beta1-trinickel silicide / DFT-PBEsol (remark: not checked against measurements) / ρ₀λ figure of merit in the constant-mean-free-path approximation 26.3 ×10⁻¹⁶ Ω m²
Mo in place of one Pd atom 2.3 Å below the Pd(111) surface / rev-vdW-DF2 (remark: this method missed its lab check on pure metals) / substitutional formation energy E_form (Mo supplied by solid molybdenum, Pd removed to solid palladium) -1.45 eV / segregation energy relative to the equivalent site 4.5 Å below the surface (negative if this site is favored) -0.18 eV
β-Si3N4(0001) with 6.0 NH2 and 6.0 NH per nm², etch step (*N)2(*NH)SiCl + HF(g) → (*N)2(*NH)SiF + HCl(g) (HF replacing Cl), 1.50 nm² cell / r2SCAN+rVV10 (remark: charges from the smooth valence density) / net atomic charge of the reacting Si in the TS from Bader analysis 2.95 e / net atomic charge of the reacting Cl in the TS from Bader analysis -0.74 e / net atomic charge of the reacting F in the TS from Bader analysis -0.82 e / net atomic charge of the reacting H in the TS from Bader analysis 0.71 e
gas-phase dissociation SnCl2(NEt2)⁻ → SnCl2⁻ + NEt2 / ωB97M-V//ωB97X-D3(BJ) (remark: not checked against measurements) / dissociation energy at 0 K 2.51 eV
Sb substituting for Mo in free-standing monolayer 2H-MoTe2 / r2SCAN+rVV10 / preferred charge state when the Fermi level lies at the middle of the band gap 0.00 e
bare Co(0001), ordered monolayer of the alkyne C10H18 (R-C≡CH → RCC* + ½ H2, R = octyl), 4.76 molecules per nm², 1 per cell / r2SCAN+rVV10 on rev-vdW-DF2 geometries (remark: not checked against measurements; uncertain by about 0.2 μB) / spin moment change Δm_s of the FM slab on coating -0.5 μB per molecule
Al at the symmetric Σ9 (221)[1-10] tilt GB in Ir (fcc), boundary loaded with 1.13 solute atoms per nm² / DFT-r2SCAN (remark: this method missed its lab check) / solute segregation energy from its most stable site in bulk Ir to the most favourable segregation site (negative for exothermic segregation) -0.15 eV
non-crystalline In-Zn oxide of metal composition In:Zn = 1:5, O atom (bonded to 1 In and 3 Zn; 2.89 Å from the defect) (the lower in coupling of 2 such) at an O vacancy holding one H (charge +1; as H on metal; the missing O was bonded to 1 In and 4 Zn; nearest metals Zn at 1.8 Å, Zn at 2.2 Å, In at 2.2 Å, Zn at 2.6 Å and Zn at 2.7 Å) / LAK on r2SCAN geometries (remark: such values missed their lab check; a learned potential made the glass) / ¹⁷O C_Q -2.45 MHz
gaseous tBuNH2, name: tert-butylamine / ωB97X-D3(BJ) / C-H bond distance 1.103 Å / minimum bond length d_min(C–C) 1.532 Å / d_max(C–C bond) 1.538 Å / C-N bond distance 1.474 Å / N-H bond distance 1.015 Å
gas-phase dissociative electron attachment e⁻ + ZnEt(OEt) → ZnEt⁻ + OEt / r2SCAN-D4//ωB97X-D3(BJ) (remark: not checked against measurements; a structure keeps a stray imaginary mode) / 0 K thermochemical limit for the reaction 2.79 eV
the reaction CH3I* → CH3* + I* on Si-terminated TiSi(210) (axes b < c < a) / rev-vdW-DF2 (remark: this method missed its lab check) / barrier height from the adsorbed reactant to the transition state 0.72 eV / E_a,app (from the gas-phase reactant) -0.21 eV
Ta (elemental tantalum) (No. 229), freestanding 1.17-nm-thick (110)-oriented thin film, 5 atomic planes, ordered array of 6.5 N adatoms per nm² on the upper surface, at 300 K, current flow in the [1-1-1] direction / RPBE on rescaled r2SCAN geometries (remark: not checked against measurements) / ballistic conductance per unit width G/W 14.6 G₀/nm / area-specific ballistic conductance G_bal/A 0.961 ×10¹⁵ S/m² / ballistic conductance per area normalized to the bulk value 0.569 / fraction of bulk conductivity at the same constant scattering time 0.334 / ballistic conductance ratio G/G_clean (same crystallographic direction) 0.786
OH-terminated amorphous SiO2 (4.1 OH nm⁻²), etch step (*O)3Si(OH) + HCOOH(g) → (*O)2Si(OCHO)(OH) + *OH (HCOOH breaking the Si-O back bond), initial d(Si-O) = 1.59, 1.62, 1.64, 1.65 Å at the reacting Si, 1.62 Å bond broken, cell area 1.45 nm² / HSE06-D3(BJ)//r2SCAN+rVV10 with a CCSD(T) cluster correction (remark: not checked against measurements; one patch of a glass that a learned potential made; one site of one small amorphous model; the surface is metastable, as it has a lower form) / E_ads of the reactant (negative if bound) -0.90 eV / E_rxn (product minus isolated reactants) 0.45 eV
Mn in place of one Ru atom in the top plane of the Ru(0001) surface / r2SCAN+rVV10 on rescaled rev-vdW-DF2 geometries (remark: the same calculation in rev-vdW-DF2 missed its lab check on pure metals) / substitution energy E_sub (references: gas-phase Mn atom, bulk solid Ru) -4.00 eV / segregation energy relative to the equivalent site 4.2 Å below the surface (negative if this site is favored) -0.61 eV
the aqueous cleavage of the Si-Si bond of Si(OH)-Si at a corner of a ten-atom cage cut from silicon and capped with H, as on a (111) face (a cluster model of silicon) by OH⁻, 3 further explicit waters, etchant at 1 mol/L, direct path with no adduct / B3LYP-D4/C-PCM (remark: this method missed its lab check; a lower path may exist) / Gibbs energy change at 25 °C on going from the structure at the foot of the ωB97M-V barrier to the one at its top 91.9 kJ/mol
an isolated pair of neutral Ga and Br atoms, lowest electronic state found, head-on collision, by centre-of-mass energy / scalar-relativistic CCSD(T) (remark: not checked against measurements) / turning-point distance for a collision energy of 1000 eV 0.596 Å / turning-point distance for a collision energy of 3000 eV 0.4143 Å